We ran r²SCAN ΔSCF on the Mo(W)–H(i) complex in 2H-Se2W (2H polytype, at the measured lattice, charge +1, atom: Se with 2 W at 2.52 Å and 1 Mo at 2.53 Å, 2.5 Å from the defect) (remark: such values missed their lab check, which had only other elements) and found that its Se 3d core-level binding energy shift from the defect-free crystal is 0.36 eV, its Se 3d BE shift due to initial-state effects, relative to the perfect lattice is 0.41 eV and its final-state contribution to the Se 3d core-level shift relative to the perfect crystal is -0.05 eV.
We ran PBEsol ΔSCF on r²SCAN geometries on Se(Zn) in sphalerite SeZn (charge 0, atom: Se with 3 Se at 2.56 Å, part of the defect) (remark: such values missed their lab check, which had only other elements) and found that its Se 3d core-level binding energy shift from the defect-free crystal is 0.45 eV.